First-principles data

| Compound | Symmetry | System | Theory | Remark | Result | observed |
|---|---|---|---|---|---|---|
| Zn5S3Se2 | I-4m2 | Ga substituting for Zn (next to 4 S), 1 in 25 | PBEsol | - | substitution energy E_sub 1.48 eV | - |
| tetragonal CoNiAl₂ | P4/mmm, No. 123 | - | SCAN | - | density of states within about 0.2 eV of the Fermi energy 0.524 states/eV per atom; mean Fermi velocity ⟨v_F⟩ 3.747 10⁵ m/s | - |
| monoclinic Ga₂Al₂GeO₈ | C2/m, No. 12 | (001) facet, t_film = 22.9 Å | SevenNet-l3i5 (machine-learned potential) | - | γ_surf 1.21 J/m^2 | - |
| tetragonal ordered AlAs₀.₅P₀.₅ | P4̄m2, No. 115 | neutral arsenic-on-phosphorus antisite (As_P), 32 atoms per supercell, pure elements as reference | rSCAN | doubtful: it includes the strain energy of another functional's geometry | formation enthalpy 0.19 eV | - |
| beta-Pt₂Si | - | - | PBEsol | - | computed bandgap 0.00 eV | - |
| wurtzite AlAs | P6₃mc, No. 186 | (112̄0) facet, t_film = 8.1 Å | PBE | - | E_vac − E_VBM 5.51 eV | AlAs (F-43m): ionisation energy 6 eV |
| CdZn3SeSTe2 | Cm | neutral Se-on-Te antisite, 32-atom cell, from the pure elements | r2SCAN+D4 | - | formation enthalpy -0.59 eV | - |
| trigonal ordered BiTe₀.₅Se₀.₅ | P3m1, No. 156 | - | PBE+D3(BJ) | - | unit-cell parameter a 4.323 Å; c 23.17 Å | - |
| rock-salt SrTe | Fm3̄m, No. 225 | (110) facet, t_film = 11.7 Å | vdW-DF | doubtful: it includes the strain energy of another functional's geometry | γ_surf 0.71 J/m^2 | - |
| orthorhombic ordered CuGa₀.₅Al₀.₅O₂ | Pnnm, No. 58 | - | SevenNet-0 (machine-learned potential) | - | softest optical mode frequency at q = 0 (negative if unstable) 51.85 1/cm | - |
| AlB3Sb4 | P-43m | - | PBEsol | - | unit-cell parameter a 5.488 Å; density ρ 5.489 g/cm^3; ⟨d_NN⟩ 2.355 Å; average nearest-neighbor distance around Sb (CN = 4) 2.380 Å | - |
| hcp Ru | P6₃/mmc, No. 194 | (0001) facet, t_film = 8.6 Å | PBE | - | density of states within about 0.2 eV of the Fermi energy 1.267 states/eV per atom | - |
| MoRe | R-3m | (10-10) surface, 5.6 Å film | PBEsol | doubtful: it includes the strain energy of another functional's geometry | γ_surf 3.38 J/m^2 | - |
| monoclinic MgCdZnO₃ | P2₁/m, No. 11 | (100) facet, t_film = 5.5 Å | PBEsol | - | γ_surf 1.75 J/m^2 | - |
| orthorhombic PtNiSi₂ | Pmn2₁, No. 31 | - | r²SCAN | - | density of states within about 0.4 eV of the Fermi energy 0.276 states/eV per atom | - |
| NaCl-type MgSe | - | (001) facet, t_film = 8.2 Å | HSE06@PBE | - | conduction band minimum below the vacuum level 3.17 eV | - |
| triclinic HfSnSe₂S₂ | P1, No. 1 | - | PBEsol | - | formation energy referenced to the Pc phases of HfSnS₄ and HfSnSe₄ 14.44 meV/atom | - |
| orpiment (As2S3) | P21/c | sheet, 1 layer | LDA | doubtful: it includes the strain energy of another functional's geometry | E_form -0.11 eV atom⁻¹ | - |
| GeSb₂STe₃ | - | sheet | vdW-DF-C09 | doubtful | E_vac − E_VBM 4.47 eV | - |
| orthorhombic ordered Sn₀.₅Ge₀.₂₅Si₀.₂₅O₂ | Cmm2, No. 35 | neutral oxygen monovacancy (V_O) (site 3 of 4), 24 atoms per supercell, pure elements as reference | LDA | doubtful: it includes the strain energy of another functional's geometry | formation enthalpy 4.30 eV | - |
| InSbSeTe2 | R3m | - | revPBE+D3 | doubtful: the gap is so narrow that the bands may be inverted | effective mass of electrons 0.21 m_e | - |
| trigonal Te | P3121 | neutral Li interstitial, 27-atom cell | PBE+D3(BJ) | - | largest displacement of a host atom 0.198 Å | - |
| orthorhombic ZrTiNbN₃ | Imm2, No. 44 | (010) facet, t_film = 8.8 Å | rev-vdW-DF2 | - | workfunction 2.99 eV | - |
| Ga2BAs3 | Imm2 | (100) surface, 5.7 Å film | revPBE+D3(BJ) | doubtful: it includes the strain energy of another functional's geometry | γ_surf 1.05 J/m^2 | - |
| GaBSb2 | P3m1 | - | PBE | doubtful: it includes the strain energy of another functional's geometry | E_form 0.29 eV atom⁻¹ | - |
| rhombohedral Hf₂TiSe₆ | R3̄, No. 148 | - | PET-OMat-S (machine-learned potential) | doubtful: it includes the strain energy of another functional's geometry | E_form -1.23 eV atom⁻¹ | - |
| hexagonal MoSSe | P6̄m2, No. 187 | neutral selenium-on-molybdenum antisite (Se_Mo) (next to 6 S), 24 atoms per supercell, pure elements as reference | r²SCAN | doubtful: it includes the strain energy of another functional's geometry | formation enthalpy 6.49 eV | - |
| rhombohedral CaCN₂ | R3̄m, No. 166 | neutral carbon monovacancy (V_C), 52 atoms per supercell, pure elements as reference | LDA | - | formation enthalpy 3.28 eV | - |
| cubic CaMg₇Si₄ | P4̄3m, No. 215 | - | PBE | - | E_form -0.18 eV atom⁻¹ | - |
| NiSi | - | (001) film, thickness ≈ 14 Å, Pt substituted for the outermost Ni | r²SCAN | - | workfunction 4.75 eV | - |
| zinc-blende ZnS | F-43m | Br substituting for S, 1 in 16 | MACE-MPA-0 (machine-learned potential) | - | substitution energy E_sub 0.36 eV | - |
| clinoenstatite-type MgGeO₃ | - | - | MACE-MPA-0 (machine-learned potential) | - | E_form -2.31 eV atom⁻¹ | MgGeO3 (phase not stated): formation enthalpy -1208.3 kJ/mol (298 K) |